Simulation summary

* Si dangling bond (Ge, O, Si back bonds) near the interface in HfO₂/SiO₂/Si₀.₇₅Ge₀.₂₅(001) strained to match Si, 0.6 Å into the Si0.75Ge0.25 from interface 1, the upper (001) face of Si0.75Ge0.25 against SiO2, total charge 0, reaction: Si• + H2O → Si-OH + H: r2SCAN + harmonic transition-state theory (remark: one path at one site in one model; the released atom ends up bonded, not free; an end point may not be fully relaxed; the products have a lower arrangement; only H's modes are counted; no tunnelling; not checked against measurements) KIE (k_H/k_D) of the reverse reaction at 125 °C 1.9, KIE (k_H/k_D) of the reverse reaction at 400 °C 1.6